Computed values

Within r2SCAN, orthorhombic LiHS (lithium bisulfide) [#40] is found to have a calculated direct band gap of 3.943 eV.
tetragonal ordered CdS0.25Se0.5Te0.25 [#115] was studied in LDA (remark: without LO-TO splitting), where its ω_max(Γ) equals 258 cm-1.
Within r2SCAN+D4, monoclinic ordered ZnSiP1.5As0.5 [#5] (remark: doubtful: it includes the strain energy of another functional's geometry) is found to have a formation enthalpy of -0.4 eV atom⁻¹.
Within PET-MAD-S 1.6+D3(BJ) (machine-learned potential), trigonal Al2BP2As [#156] ((0001) plane strained biaxially by +0.5%) is found to have a strain-induced change in total energy of 0.584 meV atom⁻¹ and an average in-plane stress (σxx + σyy)/2 (tensile > 0) of 1.020 GPa.
Within WC, tetragonal InSc [#123] is found to have a DOS within ~0.2 eV of EF of 1.006 states/eV per atom, a direction-averaged ωp of 3.829 eV, a ħω_p,ab of 3.827 eV, a Drude plasma energy ħω_p along the c axis of 3.832 eV, a direction-averaged ρλ of 14.31 10⁻¹⁶ Ω m² and a product of resistivity and electron mean free path in the ab plane of 14.68 10⁻¹⁶ Ω m².
rhombohedral In3Ga2P3Bi2 [#160] was studied in MACE-MPA-0 (machine-learned potential), where its average volume per atom equals 29 Å³ per atom.
Within OFR2, AuGeSb [P213] (on the lattice of AuSnSb) is found to have a calculated bandgap energy of 0.0 eV.
La2N [P-3m1] was studied in r2SCAN, where its calculated density equals 6.095 g/cm^3, its avg. NN distance rNN equals 2.549 Å, its a-axis length equals 3.683 Å, its length of lattice vector c equals 6.768 Å and its ⟨d⟩ from the La site to its 3 NNs equals 2.549 Å.
Within PBEsol, cubic ZrAuZn2 [#216] is found to have a ρ(300 K) of 37 micro-ohm cm.
Within PET-OMat-S (machine-learned potential), Ti2WIn [P4/mmm] (+3% uniaxial strain along [110]) (remark: without LO-TO splitting) is found to have an ω_max(Γ) of 284 cm-1.
tetragonal Fe2Pd3Zn [#123] was studied in r2SCAN, where its formation enthalpy equals -0.3 eV atom⁻¹.
Within N12, monoclinic PNO [#9] is found to have an average volume per atom of 13 Å³ per atom.
hexagonal CsCdSb [#194] was studied in PBEsol, where its formation enthalpy equals -0.4 eV atom⁻¹.
Within r2SCAN, triclinic BeCdGeS3O [#1] ((010) plane strained biaxially by -2%) is found to have an εs of 9.
monoclinic ordered KNa0.5Rb0.5AgBi [#6] was studied in r2SCAN+D3(BJ)-ATM (remark: doubtful), where its ⟨ε∞⟩ equals 8.289 and its long-wavelength refractive index n∞ averaged over polarisation directions equals 2.879.
Within r2SCAN+D3(BJ), trigonal Al2C [#164] (remark: without LO-TO splitting) is found to have an ω_max(Γ) of 618 cm-1.